Pd3Au2Cu3 (Pmmm), Mn substituting for Pd (site 2 of 3), 1 in 12
functional: PBEsol
density of states within about 0.4 eV of the Fermi level: 0.470 states/eV per atom
spin polarisation near the Fermi level: -5.60 %
net spin moment of the cell: 4.72 μB
largest spin moment on one atom: 3.967 μB

NbNiSn (P63/mmc)
functional: PBEsol
density of states within about 0.4 eV of the Fermi level: 0.863 states/eV per atom